Task: estimate the PET-OMAD-S (machine-learned potential) result for orthorhombic Rb2S (space group Pnma).
Answer: heat of formation -1.02 eV/atom
Experimentally, Rb2S (Fm-3m) has a formation enthalpy of -348.3 kJ/mol (298 K).

Q: What does PET-MAD-S 1.6 (machine-learned potential) give for rhombohedral Nb3Ta2P5 (space group R-3m)?
A: The heat of formation is -0.60 eV/atom.

Q: What does DFT-LDA give for hexagonal Ag3Co (space group P-6m2) (remark: doubtful: it includes the strain energy of another functional's geometry)?
A: The heat of formation is 0.33 eV/atom.

Task: estimate the GGA-PBE result for A15 GaNb3 (space group Pm-3n) (remark: doubtful: it includes the strain energy of another functional's geometry).
Answer: heat of formation -0.16 eV/atom

Task: estimate the GGA-PBE result for monoclinic H2CdSiO4 (space group Pm) (remark: doubtful: it includes the strain energy of another functional's geometry).
Answer: heat of formation -1.51 eV/atom

Task: estimate the GGA-PBEsol result for Tl4Ga4Se6TeS (space group Amm2) (remark: doubtful: it includes the strain energy of another functional's geometry).
Answer: heat of formation -0.49 eV/atom

Task: estimate the GGA-PBE result for cubic perovskite PbSnO3 (space group Pm-3m).
Answer: heat of formation -1.35 eV/atom

Task: estimate the GGA-PBE result for BiRuO3 (space group R3m) (remark: doubtful: it includes the strain energy of another functional's geometry).
Answer: heat of formation -0.82 eV/atom